Q: What does ωB97M-V//PBE0-D3(BJ) give for the gas-phase reaction Cu(iPr-amd) + H2O → Cu(OH) + HiPr-amd (iPr-amd: N,N'-diisopropylacetamidinato) (remark: not checked against measurements; unsure, as CCSD(T) disagrees)?
A: The Gibbs energy of reaction at 700 K and 1 bar is 24 kJ/mol.

Task: estimate the ωB97M-V//PBE0-D3(BJ) result for the gas-phase reaction Cu(hfac)(PH3) → Cu(hfac) + PH3 (hfac: hexafluoroacetylacetonato) (remark: this method missed its lab check).
Answer: Gibbs energy of reaction at 700 K and 1 bar 42 kJ/mol